Simulation summary

r2SCAN+rVV10 gives a rearranged form of fluorinated monoclinic ZrO2(-111), with F, after adsorbing 6.0 HF per nm² (1.33 nm² cell) (remark: a rebuilt layer, which a real surface needn't reach; from a provisional projection) a mean ICOHP of the intact back bonds to F before the modification (lifted surface Zr bonded to 2 F of the added atoms) of -3.72 eV and a mean ICOHP of the intact back bonds to F after the modification (lifted surface Zr bonded to 2 F of the added atoms) of -3.37 eV.